Crystal & Space group & Case & Method & Remark & Result \\
\hline
Ta2N & P-31m & He trapped at a vacancy of Ta, He next to 3 N, including the vacancy's formation, He taken from He gas, removed Ta referred to the pure element & r2SCAN+rVV10 on rescaled r2SCAN geometries & not checked against measurements & solution energy (without zero-point energy) 3.63 eV; solution energy (with zero-point energy from r2SCAN) 3.73 eV \\
decomposition of CH$_4$* into CH$_3$* and H* over the Mo/Si-terminated (110) facet of MoSi$_2$ in its tetragonal phase & - & - & harmonic transition-state theory on optB88-vdW//rev-vdW-DF2 & the same calculation in rev-vdW-DF2 missed its lab check on barriers & log10 of the forward rate constant in s⁻¹ (200 °C) 2.6; log10 of the forward rate constant in s⁻¹ (300 °C) 4.2; log10 of the forward rate constant in s⁻¹ (400 °C) 5.4; log10 of the backward rate constant in s⁻¹ (300 °C, per site at unit coverages) 8.7; log10 of the reaction probability per collision from the gas (300 °C) -7.3 \\
F/a-HfO$_2$ at 6.7 F atoms nm⁻² & - & surface Hf atom (bonded to 5 O and F, and to N of the adsorbate; 3.4 Å below the adsorbate-free surface's top heavy atom) beside intact adsorbed trisilylamine, adsorbed at a surface density of 0.84 × 10¹⁴ per cm² & r2SCAN ΔSCF on r2SCAN+rVV10 geometries & its lab check passed, but had no case like this; one small patch, and a learned potential made the glass; the surface is metastable, as it has a lower form; its calibration, in a metal, may not carry over; less sure for a transition metal in a compound & core-level Hf 4f7/2 binding energy (from the vacuum level of the adsorbate-free surface, calibrated to one measured line) 22.39 eV \\
SiF$_2$I$_2$ adsorbed on CoSi$_2$(110) exposing both Co and Si atoms & - & - & rev-vdW-DF2 & - & shortest bond from adsorbate I to surface Co 2.72 Å; F-Si bond length within the adsorbate 1.59 Å; Si-I bond length within the adsorbate 2.47 Å \\
EtSH adsorbed on bare 4H-SiC(11-20) & - & coverage 0.93 per nm², intact & ωB97M-V//r2SCAN+rVV10 & the same calculation in r2SCAN+rVV10 missed its lab check; at best metastable, as a reacted form is lower in r2SCAN+rVV10 & adsorption energy (negative if bound) -1.54 eV \\
a-InGaZnO (In:Ga:Zn = 1:1:2) & - & O atom (neighbours Ga at 1.86 Å (which has 4 O), Zn at 1.97 Å (4 O), Zn at 2.10 Å (4 O), In at 2.39 Å (6 O)), defect-free quenched configuration #7, spectral broadening 1 eV, measured ZnO peak used as the energy calibration standard & LAK with a full core hole on r2SCAN geometries & such values missed their lab check; a learned potential made the glass & onset of the O K-edge absorption (where the cross-section reaches 0.25 Mb) 532.58 eV; centroid of the O K-edge absorption (over 528 to 548 eV) 538.35 eV; peak energy of the O K-edge absorption (1st of 2 peaks) 534.3 eV; peak energy of the O K-edge absorption (2nd of 2 peaks) 546.0 eV \\
threefold-coordinated Si atom bonded to one Ge, one O and one Si near the interface of SiO$_2$ with Si$_{0.5}$Ge$_{0.5}$(001) pseudomorphically strained to Si & - & 0.7 Å into the Si0.5Ge0.5 from interface 2, total charge 0, reaction: Si-H + H′2 → Si-H′ + HH′ & DFT-r2SCAN & one path at one site in one model; the products have a lower arrangement; the same calculation in HSE06 missed its lab check & reverse barrier 1.39 eV \\
reaction SiH$_3$CH$_3$* → CH$_3$* + SiH$_3$* on Co/Si-terminated CoSi(100) precovered with 3.4 CH$_2$CHCH$_2$ per nm² & - & periodic surface cell of 1.17 square nanometres & RPBE//rev-vdW-DF2 & the layer rearranges into a higher form than its reference, and a lower one may exist & reverse activation barrier from the separately adsorbed products 0.93 eV; energy of the transition state relative to the gas-phase reactant 2.02 eV \\
excess Ag atom in non-crystalline TiO$_2$ & - & charge +2 e, most stable site in each amorphous cell, cell-averaged & DFT-r2SCAN & a learned potential made the glass; charge or spin leaves the guest in some cells & Bader charge of Ag 0.98 e; net spin moment 1 μB \\
Ru(acac)3 adsorbed on Ru(10-15) precovered with 5.9 NH per nm² & - & 1.69 nm² cell, acac: acetylacetonate & rev-vdW-DF2 & this method missed its lab check on clean surfaces; the layer rearranges into a higher form than its reference, and a lower one may exist; the search may have missed a lower arrangement of the layer & adsorption energy (negative if bound) -2.52 eV; change in adsorption energy from the clean surface (positive if weaker) 3.08 eV \\
MgZnO2 (Pmc21) with Sn on 12.5% of the Zn sites (2.6×10²¹ cm⁻³) & - & ordered alloy, periodic array of neutral dopants, at the undoped r2SCAN lattice, no spin-orbit coupling & TASK on r2SCAN geometries & not checked against measurements; the host is distorted throughout the cell & band velocity relative to the undoped band's (corrected for the array's band folding, conduction band, at the level that one electron per dopant would reach) 0.77; spectral weight kept by the unfolded band (conduction band, at the level that one electron per dopant would reach) 76 %; share of the band on Sn (conduction band, at the level that one electron per dopant would reach) 10 %; share of the band on the replaced atom before doping (conduction band, at the level that one electron per dopant would reach) 4.3 % \\
amorphous In-Zn oxide (In:Zn = 2:1) & - & O atom (bonded to 3 In; to 3 In and 1 Zn without the defect; 2.75 Å from the defect) at an O vacancy (charge 0; the missing O was bonded to 3 In; nearest metals In at 1.7 Å, In at 2.3 Å, In at 2.5 Å, In at 3.0 Å and In at 3.2 Å) & HSE06 on r2SCAN geometries & such values missed their lab check; a learned potential made the glass; the structure isn't a minimum in HSE06 & quadrupole coupling C_Q of ¹⁷O 4.50 MHz \\
SrTiO$_3$ glass & - & reaction Sr-O + NH3 → Sr-NH2 + H-O of one molecule with one Sr-O bond, for one 2.54 Å bond chosen for a low-energy transition state, attacked Sr bonded to 6 O, leaving O bonded to 1 Ti and 3 Sr at 98°, 109° and 133° to that bond & PBE0-D3(BJ) on r2SCAN+rVV10 geometries & not checked against measurements; a learned potential made the glass; other bonds change too; the search is unsure in glasses with a metal & energy of the molecule beside the bond before it reacts (relative to the free gas and the empty glass) -0.36 eV \\
NH$_2$/OH/NH-terminated a-Si$_2$N$_2$O (1.7, 3.4 and 3.4 groups/nm², respectively) & - & etch step (*NH)(*O)SiF2 + HF(g) + H2O(g) → (*NH)SiF3 + *OH + H2O(g) (HF breaking the Si-O back bond, with H2O as the proton's relay; once the site has reacted with 1 HF), at the Si initially bonded to F at 1.58 and 1.60 Å, O at 1.62 Å and N at 1.68 Å, breaking its 1.62 Å bond, 1.18 nm² cell & r2SCAN+rVV10 & this method missed its lab check on barriers; a higher saddle may lie on the way; a lower path may exist; its edge-sharing tetrahedra may be unusually reactive; one patch of a glass that a learned potential made; one site of one small amorphous model; the saddle covers only a later part of the step; the surface is metastable, as it has a lower form & activation barrier (from the adsorbed state) 3.02 eV; transition-state energy (relative to the separated reactants) 1.30 eV \\
the gas-phase dissociative ionization e⁻ + VHEt3 → VHEt2⁺ (rearranged) + C2H5 + 2 e⁻ & - & - & PBE0-D3(BJ)//ωB97X-D3(BJ) & not checked against measurements; a ground state's spin is unsure & thermochemical threshold energy at 0 K 8.35 eV \\
adsorbed Bi monomer on ML 1T-SnS$_2$ & - & unreacted with the surface & DFT-PBEsol & the same calculation in r2SCAN+rVV10 missed its lab check; the intact adatom is only metastable & binding energy against the free atom (positive if bound) 1.40 eV \\